[r²SCAN] SrPtAgGa₂ (space group P4/nmm): Pt-site Vzz = -1.87 ×10²¹ V/m², asymmetry parameter η of the Pt EFG tensor = 0.00
[r²SCAN] Ta6Mo2Os (space group C2/m): Os-site Vzz = 5.23 ×10²¹ V/m², asymmetry parameter η of the Os EFG tensor = 0.08
[r²SCAN] Ca₈ZnSn₂ (space group C2/m): Zn-site Vzz = 1.23 ×10²¹ V/m², asymmetry parameter η of the Zn EFG tensor = 0.91, Zn NQCC (absolute value) = 3.63 MHz, highest Zn NQR frequency = 0.976 MHz, Sn-site Vzz = 5.25 ×10²¹ V/m², asymmetry parameter η of the Sn EFG tensor = 0.87
[r²SCAN] cadmium osmate (space group Fd3̄m): Os-site Vzz = -2.28 ×10²¹ V/m², asymmetry parameter η of the Os EFG tensor = 0.21, Os NQCC (absolute value) = 47.4 MHz, highest Os NQR frequency = 23.9 MHz
[r2SCAN+U] HgNp(PO4)2 (space group C2/m): Hg-site Vzz = -58.0 ×10²¹ V/m², asymmetry parameter η of the Hg EFG tensor = 0.04, Hg NQCC (absolute value) = 543 MHz, highest Hg NQR frequency = 271 MHz
[r²SCAN] Mn₂Pd₅Au (space group Pbam): Au-site Vzz = -8.20 ×10²¹ V/m², asymmetry parameter η of the Au EFG tensor = 0.20
[r²SCAN] NiPtSb₄ (space group P2/m): Pt-site Vzz = -2.35 ×10²¹ V/m², asymmetry parameter η of the Pt EFG tensor = 0.36
[r²SCAN] TlHgIrF₆ (space group P3̄1c): Hg-site Vzz = 17.9 ×10²¹ V/m², asymmetry parameter η of the Hg EFG tensor = 0.00, Hg NQCC (absolute value) = 168 MHz, highest Hg NQR frequency = 83.9 MHz
[r²SCAN] Na₂Pt₃In (space group R3̄m): Pt-site Vzz = -23.3 ×10²¹ V/m², asymmetry parameter η of the Pt EFG tensor = 0.09
[r²SCAN] SrIrGaAl₃ (space group Pmma): Ir-site Vzz = 8.40 ×10²¹ V/m², asymmetry parameter η of the Ir EFG tensor = 0.50
[r²SCAN] Ce2Ni3Os (space group R-3m): Os-site Vzz = -33.5 ×10²¹ V/m², asymmetry parameter η of the Os EFG tensor = 0.00
[r²SCAN] Ir3Pt (space group P4/mmm): Pt-site Vzz = 0.35 ×10²¹ V/m², asymmetry parameter η of the Pt EFG tensor = 0.00
[r²SCAN] Nb₄Mo₃Ir (space group Pmmm): Ir-site Vzz = 23.3 ×10²¹ V/m², asymmetry parameter η of the Ir EFG tensor = 0.23, Ir NQCC (absolute value) = 459 MHz, highest Ir NQR frequency = 232 MHz
[r2SCAN+rVV10] RbHg₂BSe₄ (space group I222): Hg-site Vzz = -56.9 ×10²¹ V/m², asymmetry parameter η of the Hg EFG tensor = 0.07
[r2SCAN+U+rVV10] HgNi₅Br₁₂ (space group C2/m): Hg-site Vzz = 2.66 ×10²¹ V/m², asymmetry parameter η of the Hg EFG tensor = 0.00, Hg NQCC (absolute value) = 24.9 MHz, highest Hg NQR frequency = 12.5 MHz
[r²SCAN] Au2ZnSn (space group Pmmn): Au-site Vzz = 17.7 ×10²¹ V/m², asymmetry parameter η of the Au EFG tensor = 0.98, Au NQCC (absolute value) = 234 MHz, highest Au NQR frequency = 134 MHz
[r²SCAN] Ra₂BiIrO₆ (space group Fm3̄m): Ra-site Vzz = 0.00 ×10²¹ V/m², Ir-site Vzz = 0.00 ×10²¹ V/m²
[r²SCAN] IrSbAs (space group P21/c): Ir-site Vzz = 13.7 ×10²¹ V/m², asymmetry parameter η of the Ir EFG tensor = 0.79, Ir NQCC (absolute value) = 271 MHz, highest Ir NQR frequency = 149 MHz
[r²SCAN] Pd₄Pt₄Cu (space group I4/mmm): Pt-site Vzz = 4.79 ×10²¹ V/m², asymmetry parameter η of the Pt EFG tensor = 0.06
[r²SCAN] ordered Mg₀.₅Zn₁.₅Ir (space group Cmmm): Ir-site Vzz = -9.40 ×10²¹ V/m², asymmetry parameter η of the Ir EFG tensor = 0.39
[r²SCAN] CeIr₃B₂ (space group P6/mmm): Ir-site Vzz = 7.22 ×10²¹ V/m², asymmetry parameter η of the Ir EFG tensor = 0.85, Ir NQCC (absolute value) = 143 MHz, highest Ir NQR frequency = 79.3 MHz, B-site Vzz = -0.08 ×10²¹ V/m²
[r²SCAN] LiCuAu2 (space group P4/mmm): Au-site Vzz = -14.0 ×10²¹ V/m²
[r²SCAN] AgAuIn (space group I4mm): Au-site Vzz = -14.7 ×10²¹ V/m², asymmetry parameter η of the Au EFG tensor = 0.00, Au NQCC (absolute value) = 194 MHz, highest Au NQR frequency = 97.1 MHz
[r²SCAN] ZrIr3 (space group P63/mmc): Ir-site Vzz = 7.55 ×10²¹ V/m², asymmetry parameter η of the Ir EFG tensor = 0.15